formula & symmetry & case & functional & result \\
\hline
delafossite LaCuO$_{2}$ & - & -0.8% (10$\bar{1}$0) biaxial strain & DD-r2SCANH+SOC & calculated direct gap E$_{g}$,dir 4.491 eV \\
In$_{2}$O$_{3}$ & C2/m & - & DFT-PBEsol & directionally averaged hole effective mass (harmonic mean) 1.179 m_e \\